| Formula | Symmetry | Method | ΔEf [eV per atom] | measured |
|---|---|---|---|---|
| AlGaSb2 | P-4m2, tetragonal | r²SCAN | -0.25 | - |
| TcNb5Hf2 | P4/mmm, tetragonal | r²SCAN | -0.12 | - |
| RhAsSe | Pmn2_1, orthorhombic | r2SCAN+rVV10 | -0.65 | - |
| Y3PN4 | R3m, rhombohedral | r²SCAN | -1.56 | - |
| cinnabar-type mercury(II) selenide | - | r2SCAN+rVV10 | -0.25 | HgSe (α, F-43m): formation enthalpy -57 kJ/mol (298.15 K, evaluated from vapour pressure, emf and solubility data) |
| Al2BeSiN4 | I-4, tetragonal | HSE | -1.37 | - |
| Bi3S4Cl | C2/m | r²SCAN | -0.54 | - |
| HgCaO2 | C2/m, monoclinic | r2SCAN+rVV10 | -1.96 | - |
| Cd4MgCeSr3LiAs7 | R3m, rhombohedral | r²SCAN | -0.97 | - |
| Be2NbC2 | P-3m1, trigonal | r²SCAN | -0.35 | - |
| Cu4Pd5Sm | Cmmm, orthorhombic | r²SCAN | -0.38 | - |
| LiNaKAs | P-3m1, trigonal | r²SCAN | -0.59 | - |
| Sr5Se14 | P-4, tetragonal | r2SCAN+rVV10 | -1.19 | - |
| TaW3 | Imma | r²SCAN | -0.09 | - |
| NiTe2O5 | Pnma, orthorhombic | r2SCAN+U | -1.20 | - |
| BiTe2 | C2/m, monoclinic | r2SCAN+rVV10 | -0.18 | - |
| InScO3 | R-3, rhombohedral | HSE | -2.65 | - |
| Li2CrO3 | Cmc21 | r2SCAN+U | -2.17 | - |
| Be2Ge3O8 | Pmn2_1, orthorhombic | r²SCAN | -2.12 | - |
| beryllium telluride | F-43m, cubic | HSEsol | -0.50 | - |
| Ni2GeSb | P-6m2, hexagonal | GGA-PBEsol | -0.30 | - |
| ScTe3 | P2_1/m, monoclinic | r²SCAN | -0.79 | - |
| Sr9O7 | P-6m2, hexagonal | r2SCAN+rVV10 | -2.58 | - |
| Ta9C5 | R-3m, rhombohedral | GGA-PBEsol | -0.65 | - |